{"compound": "an O vacancy near the interface of amorphous La2O3 on amorphous SiO2", "system": "2.4 Å into the amorphous La2O3 from interface 1", "method": "DFT-HSE06", "remark": "one site in one model; shallow levels aren't counted; a charge that is stable in HSE06 wasn't tried in r2SCAN; a lower structure may be missing; a broken-symmetry spin state", "most stable defect charge state with the Fermi energy at the amorphous La2O3 valence-band edge [e]": 2, "stable charge state with the Fermi level at the conduction band minimum of a-La2O3 [e]": -2}